With r2SCAN on HSE06 geometries, we obtain for an aluminum interstitial (Al$_{i}$) in α-Al$_2$O$_3$ (charge 0, spin 1/2, about C3 symmetry, nucleus: Al with 3 O at 1.80 Å and 1 Al at 2.24 Å, part of the defect, 2.42 Å from the atom with the most spin) (remark: the state is in doubt) a ²⁷Al quadrupolar coupling constant of -25.3 MHz and an atomic spin population (Voronoi partitioning) of 0.308 electrons.
With PBEsol on HSE06 geometries, we obtain for a silicon-on-nitrogen substitution (SiN) in AlN (charge +1, spin 1, about Cs symmetry, nucleus: Al with 3 N at 1.84 to 1.87 Å and 1 Si at 2.31 Å, 2.31 Å from the atom with the most spin, mean of 2 alike) a ²⁷Al quadrupolar coupling constant of 8.29 MHz and an atomic spin population (Voronoi partitioning) of 0.117 electrons.
With DFT-HSE06, we obtain for the nitrogen-aluminum pair (NO–AlSi) in alpha-quartz SiO$_2$ (P3$_2$21) (charge 0, spin 1, about C1 symmetry, nucleus: Al with 3 O at 1.69 to 1.70 Å and 1 N at 1.93 Å, part of the defect, 1.93 Å from the atom with the most spin) a ²⁷Al quadrupolar coupling constant of 16.5 MHz, a quadrupolar asymmetry parameter η$_Q$ of 0.20, an atomic spin population (Voronoi partitioning) of -0.003 electrons, a s-orbital spin population in the atom's PAW sphere of -0.004 electrons and a N$_p$↑ − N$_p$↓ in the atom's PAW sphere of -0.007 electrons.
With DFT-HSE06, we obtain for the carbon-aluminum pair (C$_{i}$–Al$_{Si}$) in 4H-SiC (4H polytype, charge 0, spin 1/2, on the quasi-cubic site of Si, about Cs symmetry, nucleus: Al with 5 C at 1.94 to 2.17 Å, part of the defect, 2.17 Å from the atom with the most spin) a ²⁷Al quadrupolar coupling constant of 18.4 MHz, a quadrupolar asymmetry parameter η$_Q$ of 0.18, an atomic spin population (Voronoi partitioning) of -0.001 electrons, a s-orbital spin population in the atom's PAW sphere of -0.001 electrons, a N$_p$↑ − N$_p$↓ in the atom's PAW sphere of -0.002 electrons and a N$_d$↑ − N$_d$↓ in the atom's PAW sphere of 0.001 electrons.
Calculations on the nitrogen-aluminum pair (NO–AlHf) in monoclinic HfO$_2$ (charge +1, spin 1/2, on the O site with 3 Hf at a mean 2.08 Å, about C1 symmetry, nucleus: Al with 4 O at 1.86 to 1.89 Å and 1 N at 1.88 Å, part of the defect, 1.88 Å from the atom with the most spin) with DFT-HSE06 (remark: this charge is never the stable one) yield a ²⁷Al quadrupolar coupling constant of -10.8 MHz, a quadrupolar asymmetry parameter η$_Q$ of 0.59, an atomic spin population (Voronoi partitioning) of -0.002 electrons, a s-orbital spin population in the atom's PAW sphere of -0.003 electrons, a N$_p$↑ − N$_p$↓ in the atom's PAW sphere of -0.004 electrons and a N$_d$↑ − N$_d$↓ in the atom's PAW sphere of 0.001 electrons.
Calculations on Al on Si's site next to Ga on Si's site in diamond cubic Si (Fd-3m) (charge -1, spin 1/2, about C3v symmetry, nucleus: Al with 3 Si at 2.41 Å and 1 Ga at 2.60 Å, part of the defect, 2.6 Å from the atom with the most spin) with PBEsol on HSE06 geometries yield a ²⁷Al quadrupolar coupling constant of 9.82 MHz and an atomic spin population (Voronoi partitioning) of 0.201 electrons.
Calculations on the zinc-aluminum pair (ZnGa–AlGa) in InGaZnO$_4$ (P2/m) (Ga and Zn ordered in rows, charge 0, spin 1/2, about Cs symmetry, nucleus: Al with 5 O at 1.81 to 1.93 Å, part of the defect, 1.84 Å from the atom with the most spin) with DD-PBE0 on HSE06 geometries yield a ²⁷Al quadrupolar coupling constant of 5.28 MHz and an atomic spin population (Voronoi partitioning) of -0.011 electrons.